MACE-MPA-0 (machine-learned potential) run on Co8BC3 in C2/m, monoclinic (remark: doubtful: the cell and its end members may not have kept one structure) finished: energy relative to the composition-weighted average of Co2C and Co2B in their Pnnm forms = 2.760 meV atom⁻¹